Calculated properties

Cs2Au2CdBi2 (C2/m) was studied in HSEsol, where its calculated band gap equals 1.66 eV.

MnInGaAlO₆ (P3m1, #156) was studied in HSE06, where its calculated band gap equals 2.16 eV.

Within HSE06, ordered Mg₀.₂₅Cd₀.₇₅Te (P4̄3m, #215) is found to have a calculated band gap of 2.00 eV.

ZrSn2O6 (P-31m) was studied in HSE06, where its calculated band gap equals 5.02 eV.